Q: What does r2SCAN give for Sc6As3Se2 (space group C2/m, monoclinic)?
A: The net moment is 0.00 μB/atom.

Task: estimate the r2SCAN+rVV10 result for AgMg2GaS4 (space group Pmn21).
Answer: net moment 0.00 μB/atom

Q: What does r2SCAN give for VMn2Ge3 (vanadium manganese germanide) (space group Cmmm, orthorhombic)?
A: The net moment is 0.57 μB/atom.

Task: estimate the r2SCAN result for intermetallic Hf3MoZn2 (space group P-3m1, trigonal).
Answer: net moment 0.00 μB/atom

Task: estimate the r2SCAN result for Gd4Te7 (gadolinium telluride) (space group P-42m, tetragonal) (remark: the magnetic order is undecided).
Answer: net moment 0.00 μB/atom

Task: estimate the r2SCAN+U result for Fe2Sc4O9 (iron scandium oxide) (space group P-3c1, trigonal).
Answer: net moment 0.00 μB/atom

Q: What does r2SCAN give for NbMn2 (space group P63/mmc)?
A: The net moment is 0.00 μB/atom.

Task: estimate the r2SCAN result for CaNb2N3 (space group P63/mcm).
Answer: net moment 0.00 μB/atom

Task: estimate the r2SCAN result for intermetallic LiMg6 (space group P63/m, hexagonal).
Answer: net moment 0.00 μB/atom

Task: estimate the r2SCAN result for RaRhP (radium rhodium phosphide) (space group P213, cubic).
Answer: net moment 0.00 μB/atom

Q: What does r2SCAN give for Ni4SnSb12 (nickel tin antimonide) (space group Im-3, cubic)?
A: The net moment is 0.00 μB/atom.

Task: estimate the r2SCAN result for Sr4CaSi3 (space group I4/mcm).
Answer: net moment 0.00 μB/atom